Calculated properties

r2SCAN+D3(BJ) run on HfTi2Te6 (space group P-31m), +1.2% biaxial strain in the (0001) plane finished: energy difference ΔE with respect to the unstrained lattice = 2.377 meV/atom, average of the two in-plane principal stresses (tension taken as positive) = 1.184 GPa
PET-OMat-S (machine-learned potential) run on Ni₅GeSi (space group P4/mmm), +2% equibiaxial strain in (110), other strain components zero finished: energy difference ΔE with respect to the unstrained lattice = 11.79 meV/atom, average of the two in-plane principal stresses (tension taken as positive) = 7.598 GPa
PET-MAD-S 1.6 (machine-learned potential) run on RuCu3Al6 (space group P3m1), +3.6% shear strain between [1-100] and [0001] finished: energy difference ΔE with respect to the unstrained lattice = 4.309 meV/atom, shearing stress = 2.517 GPa
PET-OMat-S (machine-learned potential) run on HfPd₈ (space group I4/mmm), +2% [001] uniaxial strain finished: energy difference ΔE with respect to the unstrained lattice = 1.546 meV/atom, axial stress under uniaxial loading (tensile positive) = 1.636 GPa